DFT results

Mg diffusion along the coincidence interface of Cu(111) with Al-terminated α-Al2O3(0001), matched at 13:4 surface cells, rotated by 13.9°, Al2O3 strained by -4.2% and -4.2% | GGA-PBEsol (remark: the same calculation in r2SCAN missed its lab check; an idealized interface; metastable, as the host can rebuild around the defect; the cell's two interfaces act on each other across the thin layer) | ΔE for moving the solute from its most stable bulk Cu site to the segregation site (negative = downhill): -2.11 eV
a single Sb adatom on 4H-SiC(0001), with one H on each top Si atom | HSE06//r2SCAN+rVV10 (remark: the same calculation in r2SCAN+rVV10 missed its lab check on barriers; it may desorb before it hops; it has partly or wholly broken a bond of the surface) | Ea for hopping along the fast-diffusion direction: 1.674 eV